Simulation summary

Task: estimate the WC result for the (100) surface of SrZnRhSn2 (P4/nmm) (6.9 Å film) (remark: doubtful).
Answer: DOS within ~0.2 eV of E_F 0.581 states/eV per atom

Q: What does v2-sregTM give for MgHf2S4 (magnesium hafnium sulfide) (C2/m, monoclinic)?
A: The DOS within ~0.2 eV of E_F is 0.391 states/eV per atom.

Task: estimate the DFT-LDA result for Re_Mn in Mn-Al compound Mn2Al (I4/mmm, tetragonal) (1-in-18 replacement).
Answer: DOS within ~0.4 eV of E_F 0.838 states/eV per atom

Task: estimate the optB86b-vdW result for MnGa3 (Fmmm).
Answer: DOS within ~0.4 eV of E_F 0.529 states/eV per atom, spin polarization near E_F 7.07 % and largest local magnetic moment (spin contribution) 2.870 μ_B

Task: estimate the DFT (PBEsol) result for Pt2Te3 (platinum telluride) (R-3m, rhombohedral).
Answer: DOS within ~0.4 eV of E_F 0.317 states/eV per atom

Task: estimate the r²SCAN+D3(BJ) result for the (100) surface of LaIr2Al2 (P4/nmm) (8.5 Å film).
Answer: surface energy γ 1.92 J/m^2

Task: estimate the WC result for the (100) surface plane of Mg-Pt-Ga compound MgPtGa3 (I4mm, tetragonal) (5.7 Å thick) (remark: doubtful).
Answer: DOS within ~0.2 eV of E_F 0.489 states/eV per atom

Task: estimate the r2SCAN meta-GGA result for Fe_Al (site 1 of 3) in Pd-Ni-Al compound Pd4NiAl5 (P4/mmm, tetragonal) (1-in-20 replacement).
Answer: DOS within ~0.4 eV of E_F 0.373 states/eV per atom, spin polarization near E_F -10.03 %, M_tot per cell 3.58 μ_B and largest local magnetic moment (spin contribution) 3.335 μ_B